Q: What does transition-state theory on r2SCAN+rVV10 give for the reaction Hf(NMe2)4 → Hf(NMe2)3* + NMe2* (Hf(NMe2)4 = tetrakis(dimethylamido)hafnium) at a full inhibitor layer of (dimethylamino)trimethylsilane (bound by SiMe3(NMe2) → SiC5H14N* + ½ H2; 2.0 per nm²) on bare (110) face of tungsten (1.48 nm² surface unit cell, gas-phase pressure of 10 Pa) (remark: not checked against measurements; an unconfirmed saddle; other bonds change too; the inhibitors move aside, over an unknown barrier; the product can fall back, so it assumes a further step that takes 1 s; with estimated vibrations)?
A: The lg(r_net / s⁻¹) per site, competing pathways excluded, T = 150 °C is -28.0, the lg(r_net / s⁻¹) per site, competing pathways excluded, T = 250 °C is -26.4 and the lg(r_net / s⁻¹) per site, competing pathways excluded, T = 350 °C is -25.3.

Q: What does transition-state theory on r2SCAN+rVV10 give for the reaction O-H* + Ir(acac)3 → O-Ir(acac)2* + Hacac (Ir(acac)3 = tris(acetylacetonato)iridium) at a full inhibitor layer of (dimethylamino)trimethylsilane (bound by SiMe3(NMe2) + H* → SiC3H9* + C2H7N; 0.7 per nm²) on methylated amorphous SiO2 as a model for SiOCH, with 2.8 Si–CH3 nm⁻² and 1.4 OH nm⁻² (1.45 nm² surface unit cell, gas-phase pressure of 10 Pa) (remark: not checked against measurements; crowded by its periodic images; one patch of a glass that a learned potential made; the product can fall back, so it assumes a further step that takes 1 s; the slab may have a lower form; with estimated vibrations)?
A: The lg(r_net / s⁻¹) per site, competing pathways excluded, T = 150 °C is -26.3, the lg(r_net / s⁻¹) per site, competing pathways excluded, T = 250 °C is -22.5 and the lg(r_net / s⁻¹) per site, competing pathways excluded, T = 350 °C is -18.9.

Task: estimate the transition-state theory on rev-vdW-DF2//r2SCAN+rVV10 result for the reaction C5H14NSi* + H2 → SiMe3(NMe2) + H* at a full inhibitor layer of (dimethylamino)trimethylsilane (bound by SiMe3(NMe2) → SiC5H14N* + ½ H2; 2.0 per nm²) on bare (110) face of molybdenum (1.54 nm² surface unit cell, gas-phase pressure of 10 Pa) (remark: r2SCAN+rVV10 missed its lab check on layers' densities and losses; the loss may only thin the layer).
Answer: lg(r_net / s⁻¹) per site, competing pathways excluded, T = 150 °C -1.1, lg(r_net / s⁻¹) per site, competing pathways excluded, T = 250 °C 1.3, lg(r_net / s⁻¹) per site, competing pathways excluded, T = 350 °C 1.7 and lg(r_net / s⁻¹) per site, competing pathways excluded, T = 450 °C 1.9

Task: estimate the transition-state theory on HSE06-D3(BJ)//r2SCAN+rVV10 result for the reaction BuSH → SBu* + H* (by S-H scission, opening one of the surface's Si-N bonds; BuSH = butanethiol) on OH- and NH-terminated β-Si3N4(0001) (6.0 OH/nm², 6.0 NH/nm²) (1.50 nm² surface unit cell, gas-phase pressure of 10 Pa) (remark: r2SCAN+rVV10 missed its lab check on sticking probabilities; a higher saddle may lie on the way; a lower path may exist; the product can fall back, so it assumes a further step that takes 1 s; the slab has a lower form; with estimated vibrations).
Answer: lg(r_net / s⁻¹) per site, competing pathways excluded, T = 150 °C -26.3, lg(r_net / s⁻¹) per site, competing pathways excluded, T = 250 °C -24.1, lg(r_net / s⁻¹) per site, competing pathways excluded, T = 350 °C -22.6 and lg(r_net / s⁻¹) per site, competing pathways excluded, T = 450 °C -21.6

Q: What does transition-state theory on optB88-vdW//r2SCAN+rVV10 give for the reaction Hf(NMe2)4 → Hf(NMe2)3* + NMe2* (Hf(NMe2)4 = tetrakis(dimethylamido)hafnium) at a full inhibitor layer of 1-hexyne (bound by BuCCH → C6H9* + ½ H2; 6.3 per nm²) on bare (0001) face of ruthenium (1.57 nm² surface unit cell, gas-phase pressure of 10 Pa) (remark: not checked against measurements; a structure isn't fully relaxed; a surface atom is drawn up, over an unknown barrier; from a constrained structure, not a true saddle; the final products' energy is unknown; with estimated vibrations)?
A: The lg(r_net / s⁻¹) per site, competing pathways excluded, T = 150 °C is -96.3, the lg(r_net / s⁻¹) per site, competing pathways excluded, T = 250 °C is -79.2 and the lg(r_net / s⁻¹) per site, competing pathways excluded, T = 350 °C is -67.5.

Task: estimate the transition-state theory on HSE06-D3(BJ)//r2SCAN+rVV10 result for the reaction O-H* + HfCp(NMe2)3 → O-Hf(C5H5)(NMe2)2* + HNMe2 (HfCp(NMe2)3 = (cyclopentadienyl)tris(dimethylamido)hafnium) at a full inhibitor layer of acetylacetone (enol) (bound by Hacac + OH* → C5H7O2* + H2O; 3.3 per nm²) on amorphous HfO2 with 6.7 OH per nm² (1.19 nm² cell, gas at 10 Pa) (remark: not checked against measurements; a higher saddle may lie on the way; a surface atom is drawn up, over an unknown barrier; an unconfirmed saddle; one patch of a glass that a learned potential made; with estimated vibrations).
Answer: lg(r_net / s⁻¹) per site, competing pathways excluded, T = 150 °C -26.9, lg(r_net / s⁻¹) per site, competing pathways excluded, T = 250 °C -23.1 and lg(r_net / s⁻¹) per site, competing pathways excluded, T = 350 °C -20.6

Task: estimate the transition-state theory on r2SCAN+rVV10 result for the reaction [C2HN3]H* + RuO4 → [C2HN3]ORuO2(OH)* at a full inhibitor layer of 1,2,4-triazole (bound by triazole → C2H2N3* + ½ H2; 5.6 per nm²) on bare TiN(100) (1.78 nm² cell, gas at 10 Pa) (remark: not checked against measurements; with estimated vibrations).
Answer: lg(r_net / s⁻¹) per site, competing pathways excluded, T = 150 °C -12.0, lg(r_net / s⁻¹) per site, competing pathways excluded, T = 250 °C -9.7 and lg(r_net / s⁻¹) per site, competing pathways excluded, T = 350 °C -8.1

Task: estimate the transition-state theory on optB88-vdW//r2SCAN+rVV10 result for the reaction HfCp(NMe2)3 → C11H22HfN3* + H* (by C-H scission; HfCp(NMe2)3 = (cyclopentadienyl)tris(dimethylamido)hafnium) at a full inhibitor layer of hexanethiol (bound by HexSH → C6H13S* + ½ H2; 6.1 per nm²) on bare (111) face of copper (1.48 nm² surface unit cell, gas-phase pressure of 10 Pa) (remark: not checked against measurements; a surface atom is drawn up, over an unknown barrier; from a constrained structure, not a true saddle; its electronic state is in doubt; the final products' energy is unknown; with estimated vibrations).
Answer: lg(r_net / s⁻¹) per site, competing pathways excluded, T = 150 °C -48.8, lg(r_net / s⁻¹) per site, competing pathways excluded, T = 250 °C -40.0 and lg(r_net / s⁻¹) per site, competing pathways excluded, T = 350 °C -34.0

Task: estimate the transition-state theory on HSE06-D3(BJ)//r2SCAN+rVV10 result for the reaction O-[C2H6ClSi]* + MoO2Cl2 → O-MoOCl2(O[C2H6ClSi])* at a full inhibitor layer of dichlorodimethylsilane (bound by SiMe2Cl2 + H* → SiC2H6Cl* + HCl; 3.6 per nm²), less one molecule per cell, on OH-terminated amorphous Al2O3 (7.2 OH nm⁻²) (1.11 nm² surface unit cell, gas-phase pressure of 10 Pa) (remark: not checked against measurements; one patch of a glass that a learned potential made; the product can fall back, so it assumes a further step that takes 1 s; the slab has a lower form; with estimated vibrations).
Answer: lg(r_net / s⁻¹) per site, competing pathways excluded, T = 250 °C -3.8, lg(r_net / s⁻¹) per site, competing pathways excluded, T = 400 °C -5.4 and lg(r_net / s⁻¹) per site, competing pathways excluded, T = 550 °C -7.0

Q: What does transition-state theory on HSE06-D3(BJ)//r2SCAN+rVV10 give for the reaction Mo(C6H6)2 → Mo(C6H6)* + C6H6 on dimerized Si(100)-(2×1) surface saturated with one H atom per dimer atom (1.18 nm² surface unit cell, gas-phase pressure of 10 Pa) (remark: r2SCAN+rVV10 missed its lab check on sticking probabilities; a lower path may exist; a structure isn't fully relaxed; other bonds change too; the saddle covers only part of the step)?
A: The lg(r_net / s⁻¹) per site, competing pathways excluded, T = 150 °C is -13.0, the lg(r_net / s⁻¹) per site, competing pathways excluded, T = 250 °C is -10.4, the lg(r_net / s⁻¹) per site, competing pathways excluded, T = 350 °C is -8.6 and the lg(r_net / s⁻¹) per site, competing pathways excluded, T = 450 °C is -7.2.

Q: What does transition-state theory on optB88-vdW//r2SCAN+rVV10 give for the reaction Mo(MeCp)(CO)2(NO) → Mo(MeCp)(CO)2* + NO* (Mo(MeCp)(CO)2(NO) = dicarbonyl(methylcyclopentadienyl)(nitrosyl)molybdenum) on bare C54-TiSi2(001) (1.57 nm² cell, gas at 10 Pa) (remark: r2SCAN+rVV10 missed its lab check on sticking probabilities; from a constrained structure, not a true saddle; the adsorbed molecule has a nearly broken bond; the slab has a lower form; with estimated vibrations)?
A: The lg(r_net / s⁻¹) per site, competing pathways excluded, T = 150 °C is 4.2, the lg(r_net / s⁻¹) per site, competing pathways excluded, T = 250 °C is 4.2, the lg(r_net / s⁻¹) per site, competing pathways excluded, T = 350 °C is 4.1 and the lg(r_net / s⁻¹) per site, competing pathways excluded, T = 450 °C is 4.0.

Task: estimate the transition-state theory on rev-vdW-DF2//r2SCAN+rVV10 result for the reaction O-[C4H13NSi]* + MoO2Cl2 → O-MoOCl2(O[C4H13NSi])* at a full inhibitor layer of bis(dimethylamino)dimethylsilane (bound by SiMe2(NMe2)2 + 2 H* → SiC4H13N* + C2H7N; 2.0 per nm²), less one molecule per cell, on a-WO3 with 4.1 OH/nm² (W native oxide model) (1.46 nm² surface unit cell, gas-phase pressure of 10 Pa) (remark: not checked against measurements; one patch of a glass that a learned potential made; the product can fall back, so it assumes a further step that takes 1 s; with estimated vibrations).
Answer: lg(r_net / s⁻¹) per site, competing pathways excluded, T = 250 °C -13.2, lg(r_net / s⁻¹) per site, competing pathways excluded, T = 400 °C -13.4 and lg(r_net / s⁻¹) per site, competing pathways excluded, T = 550 °C -13.5